{"formula": "low-density a-InGaZnO4 (ρ = 5.24 g/cm³)", "case": "In atom (neighbours O at 2.05, 2.06, 2.06 and 2.11 Å; nearest metal Zn at 3.15 Å; 3.94 Å from the defect) at an O vacancy with one H 2.5 Å away (charge 0; as H on metal; the missing O was bonded to 1 In, 1 Ga and 1 Zn; the metals nearest to the vacant site are In at 2.0 Å, Zn at 2.2 Å, In at 2.6 Å, Ga at 3.1 Å and Zn at 3.1 Å)", "xc": "HSE06 on r²SCAN geometries", "remark": "a learned potential made the glass; this form is never the stable one in HSE06", "Ns↑ − Ns↓ in the atom's PAW sphere [electrons]": 0.001, "p component of the local spin magnetization in the PAW sphere [electrons]": 0.000, "d component of the site-projected spin magnetisation (PAW sphere) [electrons]": 0.000}
{"formula": "amorphous SiO_x network with stoichiometry x = 1.75 (represented by Si40O70)", "case": "reaction Si-O + HCl → Si-Cl + H-O of one molecule with one Si-O bond, at one 1.65 Å bond picked for a low transition state, with the attacked Si bonded to 3 O and 1 Si, and the leaving O to 2 Si at an angle of 146° to the bond, at the transition state", "xc": "r²SCAN+rVV10", "remark": "the glass is a bond-switching model", "internuclear distance r between the attacked silicon and the leaving oxygen [angstrom]": 1.93, "Si–Cl_mol distance at the attacked Si [angstrom]": 2.61, "d(Cl_molecule–H_transferred) [angstrom]": 1.73, "r(leaving O···transferred H) [angstrom]": 1.07}
{"formula": "the gas-phase ligand exchange Al(CH3)2Cl + TiCl4 → Al(CH3)Cl2 + Ti(CH3)Cl3", "xc": "ωB97M-V//ωB97X-D3(BJ)", "remark": "not checked against measurements", "ΔrH(298 K) [kJ mol⁻¹]": -8.2, "reaction free energy ΔG at 100 °C and 1 bar [kJ mol⁻¹]": -12.0, "reaction free energy ΔG at 200 °C and 1 bar [kJ mol⁻¹]": -13.5, "reaction free energy ΔG at 300 °C and 1 bar [kJ mol⁻¹]": -15.0, "reaction free energy ΔG at 400 °C and 1 bar [kJ mol⁻¹]": -16.7}
{"formula": "Al on Ti's site in a stack of amorphous ZrO2 between TiN(001) electrodes with 5.2 more O per nm²", "case": "in the electrode's outer plane at interface 1, at a site bonded to 5 N + 1 O, 8.6×10¹³ per cm²", "xc": "LAK", "remark": "one site in one model; another form of the defect shifts it differently; only its sign was checked against measurements", "electron barrier shift (positive for an increase in effective work function) [eV]": 0.04}
{"formula": "hydroxyl-covered monoclinic ZrO2(-111) with a bridging OH density of 4.5 × 10¹⁴ cm⁻²", "case": "C atom (bonded to 2 H and 2 C) of intact adsorbed Si(nPr)Cl3, θ = 0.75 nm⁻²", "xc": "r²SCAN ΔSCF on r²SCAN+rVV10 geometries", "remark": "not checked against measurements; partly dissociated, with a bond stretched by over 18%; at best metastable, as a reacted form is lower; a bond of the surface opens", "core-level C 1s binding-energy shift (relative to C bonded to 2 H and 2 C in gaseous Si(nPr)Cl3) [eV]": -1.81, "initial-state part of the C 1s shift (relative to C bonded to 2 H and 2 C in gaseous Si(nPr)Cl3) [eV]": -0.85, "final-state (screening) part of the C 1s shift (relative to C bonded to 2 H and 2 C in gaseous Si(nPr)Cl3) [eV]": -0.96}
{"formula": "silicon-I", "case": "Ge-Te pair (Ge_Si–Te_Si), charge +1, spin 1/2, about C3v symmetry, nucleus: Si with 4 Si at 2.35 to 2.36 Å, 10.06 Å from the atom with the most spin, mean of 3 alike", "xc": "r²SCAN on HSE06 geometries", "remark": "probably depends on the cell's size; sensitive to the k-mesh; the isotropic part lacks core polarization", "²⁹Si Fermi contact term [MHz]": -16.2, "axial component b of the ²⁹Si hyperfine tensor (A∥ = a + 2b) [MHz]": -0.29}
{"formula": "zinc-blende boron nitride", "case": "S hopping between interstitial positions, path: the lowest for long-range travel, charge +2", "xc": "r2SCAN", "remark": "a change of spin could lower the barrier; a rival form or path lies close; not checked against measurements", "Em(ΔV/V0 = -1.5%, hydrostatic strain) [eV]": 4.842, "Em(ΔV/V0 = +1.5%, hydrostatic strain) [eV]": 4.888, "migration energy at -2% biaxial strain in the (001) plane for the most favorable orientation [eV]": 5.072, "migration energy at +2% biaxial strain in the (001) plane for the most favorable orientation [eV]": 4.719, "diffusion barrier for the most favourable orientation under uniaxial [110] loading, strain -1% [eV]": 4.906, "diffusion barrier for the most favourable orientation under uniaxial [110] loading, strain +1% [eV]": 4.833}
{"formula": "the first intermediate in the aqueous cleavage of the Si-N bond of SiF3-N(CH3)2 (a cluster model of SiCN) by H3PO4", "case": "3 further explicit waters, etchant at 1 mol/L, associative path; at this point: adduct", "xc": "B3LYP-D4/C-PCM", "r(Si–N_leaving) [angstrom]": 1.945, "d(Si–O) of the new bond [angstrom]": 1.655, "angle θ between the newly formed bond and the bond to the leaving group (LG) [°]": 91}
{"formula": "hydroxylated monoclinic HfO2(-111), with 2.3 terminal OH and 2.3 bridging OH per nm²", "case": "reaction O-Si(OEt)3* + H2O → O-Si(OH)(OEt)2* + EtOH (co-reactant's ligand exchange; following O-H* + Si(OEt)4 → O-Si(OEt)3* + EtOH; the grafted Si is bonded to two O of the surface), 1.31 nm² cell", "xc": "rev-vdW-DF2//r²SCAN+rVV10", "remark": "r2SCAN+rVV10 missed its lab check on barriers; a higher saddle may lie on the way; other bonds change too; the barrier may be largely the molecule's release from another site", "reverse activation barrier measured from the adsorbed final state [eV]": 0.49}
{"formula": "amorphous ternary oxide containing indium and zinc in a mole ratio of 5 to 1", "case": "O atom (bonded to 4 In; 3.39 Å from the defect) at an O vacancy holding one H (charge +1; as H on metal; the missing O was bonded to 4 In; nearest metals In at 2.0 Å, In at 2.3 Å, In at 2.5 Å, In at 2.9 Å and Zn at 3.4 Å)", "xc": "r2SCAN", "remark": "such values missed their lab check; a learned potential made the glass; the sign means little, as η is near 1", "¹⁷O QCC (C_Q) [MHz]": 1.41, "asymmetry ηQ of the quadrupole coupling tensor": 0.95}
{"formula": "amorphous SiO2 with 4.1 OH per nm²", "case": "band of the bend of OH bonded to Si (mixed with the Si-O stretch of OH bonded to Si; motion of the slab's own bonds; the 3rd highest in wavenumber of 3 such; one mode per cell) at the reacting site before the step (O)2Hf(NEtMe)2* + H2O → (O)2Hf(NEtMe)(OH)* + HNEtMe (earlier: Hf(NEtMe)4 binds at O-H and loses NEtMe as HNEtMe, then the grafted group loses NEtMe as HNEtMe to another O-H), 1.5 nm² cell", "xc": "r²SCAN+rVV10", "remark": "one small patch, and a learned potential made the glass; less sure, as it couples to atoms that were held", "band composition (share of the assigned motion) [%]": 43}
{"formula": "amorphous ternary oxide containing indium and zinc in a mole ratio of 2 to 1", "case": "O atom (bonded to 4 In; 2.89 Å from the defect) at interstitial H (charge -1; as H on metal; nearest metals In at 1.9 Å, In at 1.9 Å, In at 2.5 Å, In at 3.1 Å and In at 3.4 Å)", "xc": "r2SCAN", "remark": "not checked against measurements; a learned potential made the glass; the structure isn't a minimum in HSE06; usually not the lowest form at this charge; includes a lasting rearrangement of the glass; without the cell's charged background, about 0.2 eV higher per unit of positive charge; with the core hole its sign may differ", "initial-state contribution to the O 1s binding energy shift from the average over O atoms in the defect-free film [eV]": 0.01, "O 1s binding energy shift in the initial-state approximation, relative to the same atom without the defect [eV]": -0.13}
{"formula": "SiCl4(ads) → SiCl3(ads) + Cl(ads) on Ni-terminated δ-Ni2Si(100) (axes b < a < c), O-precovered at 7.6 nm⁻²", "case": "lateral cell area: 1.05 nm²", "xc": "optB88-vdW//rev-vdW-DF2", "remark": "the same calculation in rev-vdW-DF2 missed its lab check on clean surfaces' barriers; the surface itself rearranges; the layer rearranges into a lower form than its reference; the layer has a lower arrangement that the search missed; counts from the reactant's rearranged layer; may include a further rebuilding of the surface", "reaction barrier measured from the adsorbed reactant [eV]": 0.71}
{"formula": "cubic ordered In0.25Al0.75As", "sg": "P-43m", "case": "Mg dopant on an In site (Mg_In), ordered alloy, chemical potentials referenced to the elemental phases", "xc": "rev-vdW-DF2 with HSE06 band edges", "remark": "not checked against measurements", "E_form (EF at midgap) [eV]": -0.51, "favored charge state for the Fermi level at the gap center [e]": -1}
{"formula": "La/Li-substituted CaTiO3 in the perovskite structure (1 Ca-site La and 1 Ca-site Li per 8 f.u.)", "case": "unstressed, most stable arrangement identified, Pm space group, pseudo-cubic notation with a ≤ b ≤ c", "xc": "PBEsol on r²SCAN+rVV10 geometries", "remark": "this method missed its lab check", "a-axis high-frequency permittivity ε∞": 6.19, "clamped-ion permittivity along the b axis": 6.17, "ε∞ along c": 5.94}
{"formula": "SiH2I2* dissociating to SiH2I* + I* on Co/Si-terminated CoSi(100) at 2.6 acac/nm²", "case": "1.56 nm² cell, acac: acetylacetonate", "xc": "RPBE//rev-vdW-DF2", "remark": "the layer rearranges into a higher form than its reference, and a lower one may exist", "reverse reaction barrier with respect to separately adsorbed products [eV]": 0.76}
{"formula": "the reaction Hf(NH)Br3* → Hf(NH)Br2* + Br* on Hf/N-terminated HfN(100)", "xc": "harmonic transition-state theory on optB88-vdW//rev-vdW-DF2", "remark": "the same calculation in rev-vdW-DF2 missed its lab check on barriers", "log10(k1/s⁻¹), forward step, T = 200 °C": 5.6, "log10(k1/s⁻¹), forward step, T = 300 °C": 6.8, "log10(k1/s⁻¹), forward step, T = 400 °C": 7.7, "300 °C reverse rate constant per site at unit coverages, log10(k/s⁻¹)": 11.2}
{"formula": "HCOOH* to HCO* + OH* conversion on a chd-precovered Ru(0001) surface (1.9 chd per nm²)", "case": "1.59 nm² cell, chd: 1,3-cyclohexadiene", "xc": "harmonic transition-state theory on optB88-vdW//rev-vdW-DF2", "remark": "the same calculation in rev-vdW-DF2 missed its lab check on clean surfaces' barriers; an adsorbed state may be short-lived", "300 °C reverse rate constant per site at unit coverages, log10(k/s⁻¹)": 5.0}
{"formula": "borophosphosilicate glass (BPSG) with 3 B and 2 P atoms per 14 Si atoms (Si28B6P4O75 cell)", "case": "reaction P=O + H2 → P(H)-OH of one molecule with one P=O bond, at one 1.46 Å bond picked for a low transition state, with the attacked P bonded to O at 1.46, O at 1.55, O at 1.57 and O at 1.57 Å, and the double bond's O to 1 P", "xc": "r²SCAN on r²SCAN+rVV10 geometries", "remark": "barely checked against measurements; the glass is a bond-switching model; probably about 0.2 eV too low, to judge by coupled cluster on molecules; the highest of 2 saddles; a higher saddle may lie on the way", "TS energy (relative to the isolated molecule and bare glass) [eV]": 1.58, "reaction barrier measured from the molecule's most stable state beside the bond [eV]": 1.27}
{"formula": "(0001)-oriented β-Si3N4 with surface concentrations of 6.0 × 10¹⁴ OH/cm² and 6.0 × 10¹⁴ NH/cm²", "case": "C atom (in C2H5Zn; bonded to 2 H, C and Zn) of the adsorbed product of the step O-H* + ZnEt2 → O-ZnEt* + C2H6, θ = 0.67 nm⁻²", "xc": "PBEsol ΔSCF on r²SCAN+rVV10 geometries", "remark": "its lab check passed, but had no case like this; the surface is metastable, as it has a lower form; the product may have lower forms", "C 1s binding energy (referenced to the vacuum level of the adsorbate-free surface, calibrated to one measured line) [eV]": 289.80}
{"formula": "amorphous ternary oxide containing gallium and zinc in a mole ratio of 1 to 2", "case": "Zn atom (with a share of the trapped electrons; neighbours O at 1.89 and 1.99 Å; nearest metal Zn at 2.41 Å; 4.13 Å from the defect) at interstitial H (charge -1; as a hydroxyl; nearest metals Ga at 2.4 Å, Ga at 2.6 Å, Zn at 2.6 Å, Zn at 2.8 Å and Zn at 3.0 Å)", "xc": "r²SCAN ΔSCF", "remark": "not checked against measurements; a learned potential made the glass; metals trap two of the electrons, and in HSE06 such forms are almost never as stable as charge +1; without the cell's charged background, about 0.2 eV higher per unit of positive charge", "core-electron binding energy shift ΔCEBE of Zn 2p from the Zn mean in the defect-free film [eV]": 0.28}
{"formula": "N-on-O substitutional defect near the amorphous Al2O3/amorphous In3GaZn2O8 heterointerface", "case": "z = 2.4 Å into a-In3GaZn2O8 (z = 0 at interface 1), bonding neighbors: 2 Ga, 1 Zn", "xc": "HSE06", "remark": "one site in one model", "net spin moment, q = +1 [μ_B]": 0.00, "length of the shortest bond formed by the N atom, with O, charge state +1 [angstrom]": 1.446, "IAO atomic charge of N for the defect in charge state +1 [e]": -0.65}
{"formula": "reaction Ru(acac)2(CO)2* + H* → Ru(acac)(CO)2* + Hacac* on Al-terminated RuAl(100)", "case": "Hacac: acetylacetone (enol), acac: acetylacetonate", "xc": "harmonic transition-state theory on rev-vdW-DF2", "remark": "this method missed its lab check on barriers; the barrier may be too low, as DFT didn't follow the whole path; the barrier may be far too high, as the path may not begin at the reactant's lowest pose; only an estimate, as no saddle converged", "log10 k_fwd (s⁻¹ per site, unit coverages) at 200 °C": -3.3, "log10 k_fwd (s⁻¹ per site, unit coverages) at 300 °C": -0.2, "log10 k_fwd (s⁻¹ per site, unit coverages) at 400 °C": 2.0}
{"formula": "fluorite calcium fluoride", "case": "Ta hopping between interstitial positions, path: the lowest for long-range travel, charge +2", "xc": "PBEsol", "remark": "the supercell may bias an open shell's anisotropy; not checked against measurements", "lowest principal component of the activation elastic dipole tensor, transition state minus the orientation average of the ground state (positive if the crystal expands) [eV]": 1.9, "middle principal value of the elastic dipole difference between the transition state and the orientational average of the ground state, positive for expansion [eV]": 7.5, "largest principal value of the saddle-point elastic dipole tensor relative to the orientationally averaged ground-state dipole tensor (positive for lattice expansion) [eV]": 11.9}